DFT results

Crystal; Space group; System; Functional; Result
ordered W₀.₂₅Mo₀.₇₅; P2/m, no. 10; ε_[100] = +4.5%, uniaxial; EAM (force field); "strain energy 28.24 meV atom⁻¹; uniaxial stress (tension positive) 12.40 GPa"
ordered Hf₀.₂Ti₀.₈Se₂; P3̄m1, no. 164; (0001)-plane biaxial strain: -1.2%; PBE+D3(BJ); ε⊥ (normal to the (0001) plane) 0.550 %
La2SSe2; P-6m2; -1.5% biaxial strain in the (10-10) plane; PET-OMat-S+D3(BJ) (machine-learned potential); "strain energy 3.391 meV atom⁻¹; mean in-plane normal stress in the tension-positive convention -1.082 GPa"
BaPt₅; P6/mmm, no. 191; (0001)-plane biaxial strain: -1%; PBE; cell volume per atom 19.6 Å3/atom